Computed values

Compound  Space group  Theory  Remark  Energy of mixing from YSc5N6 and YAl5N6 in the C2/m structure [meV/atom]
YSc2Al3N6  Cm  PBE  doubtful: the cell and its end members may not have kept one structure  92.68